DFT results

With r2SCAN+rVV10, we obtain for GaInMgSe4 in I-4 an electron effective mass in the ab plane of 0.19 mₑ and an effective mass of electrons along the crystallographic c axis of 0.22 mₑ.